DFT results

At the DFT (r2SCAN) level, Si7C (Pmm2) (+1.2% uniaxial strain along [010]) shows a cell length a of 3.629 angstrom, a length of lattice vector b of 7.440 angstrom, a unit-cell edge length c of 5.146 angstrom, a crystallographic density D$_{x}$ of 2.493 g/cm³, a mean distance to the closest neighbouring atom of 2.143 angstrom and a shortest Si–neighbor distance in the first coordination shell of 1.942 angstrom.

According to hybrid DFT (HSE06), Pb$_{4}$Se$_{2}$STe (Cm) (uniaxial strain ∥ [001]: +1%) has a cell length a of 14.52 angstrom, a length of lattice vector b of 4.377 angstrom, a unit-cell edge length c of 7.676 angstrom, a crystallographic density D$_{x}$ of 7.935 g/cm³, a mean distance to the closest neighbouring atom of 3.041 angstrom and a shortest S–neighbor distance in the first coordination shell of 2.954 angstrom.